Simulation summary

According to WC, Re substituting for Mo in a sheet of MoS2 (1 in 12) has a work function of 4.2 eV.
According to LDA, tetragonal Ga₄Ti₂Y(101) surface (I4/mmm) (film thickness 4.2 Å) has a work function of 4.6 eV.
According to PBEsol, orthorhombic PVZr(001) surface (Pnma) (film thickness 15.6 Å) has a work function of 3.9 eV.
According to PBE, monoclinic Mg₄PdZn(100) surface (C2/m) (film thickness 20.1 Å) has a work function of 3.2 eV.
At the PBE level, the (100) surface of CuS2 (Pnnm) (9.4 Å film) shows a work function of 5.2 eV.
At the PBEsol level, orthorhombic Pb₄Pt(001) surface (Ccce) (film thickness 6.7 Å) shows a work function of 3.8 eV.
According to PBE, a (010)-oriented surface of orthorhombic diruthenium phosphide (Ru₂P) (Pnma) (film thickness 7.7 Å) has a work function of 4.9 eV.
According to vdW-DF-cx, orthorhombic Al₂Ba₃Si₂(010) surface (Immm) (film thickness 7.7 Å) has a work function of 1.9 eV.